Simulation summary

We ran r2SCAN+rVV10 on the reaction SbH3(g) → SbH2* + H* (dissociative adsorption) at the two atoms of one dimer (bare Si and bare Si) on unpassivated, adsorbate-free Si(001) surface, 2×1 (surface supercell of 2.36 nm²) and found that its d_Sb-Si (new bond, final state) is 2.59 Å and its d_H-Si (new bond, final state) is 1.49 Å.